Simulation summary

Calculations on orthorhombic ZrNb2TaSi8 [#21] (+3.6% (001) biaxial strain) with DFT-r2SCAN yield a maximum first-shell Zr–neighbour separation r_max of 3.337 angstrom and a strain perpendicular to the (001) plane of -1.728 %.